We ran PET-MAD-S 1.6 (machine-learned potential) on tetragonal Sn<sub>3</sub>Ge<sub>5</sub> [P-4m2] (-0.75% isotropic strain within the (110) plane) (remark: without LO-TO splitting) and found that its highest optical phonon frequency at Γ is 253 cm^-1.
When cubic La<sub>3</sub>AlS [Pm-3m] is calculated with HSE (remark: without LO-TO splitting), the highest optical phonon frequency at Γ is 367 cm^-1.
We ran MACE-MPA-0 (machine-learned potential) on trigonal Sn<sub>6</sub>S<sub>5</sub>Se [P-3m1] (remark: without LO-TO splitting) and found that its highest optical phonon frequency at Γ is 232 cm^-1.
We ran HSEsol on ZrPdNiSn [F-43m] (remark: without LO-TO splitting) and found that its highest optical phonon frequency at Γ is 185 cm^-1.
We ran PET-MAD-S 1.6+D3(BJ) (machine-learned potential) on orthorhombic GeAsSe [Pnna] (-3% isotropic strain within the (001) plane) (remark: without LO-TO splitting) and found that its highest optical phonon frequency at Γ is 328 cm^-1.
When Co2FeGa [P4/mmm] is calculated with r²SCAN (remark: without LO-TO splitting), the highest optical phonon frequency at Γ is 297 cm^-1.
When sinoite (Si<sub>2</sub>N<sub>2</sub>O) is calculated with GGA-PBEsol (remark: without LO-TO splitting), the highest optical phonon frequency at Γ is 1053 cm^-1.
When W2TaSi2C5 [P3m1] is calculated with GGA-PBEsol (remark: without LO-TO splitting), the highest optical phonon frequency at Γ is 766 cm^-1.